DFT results

With rev-vdW-DF2, we obtain for P adsorbed on Si-terminated TaSi₂(10-12) (phosphorus in the energetically favored site, area density 1.0 nm⁻²) a h_P above the clean-surface top atomic plane of 0.75 Å, a P–Si NN distance of 2.24 Å, a P–Ta NN distance of 2.65 Å and a net charge on phosphorus (Bader partitioning) of -1.01 e.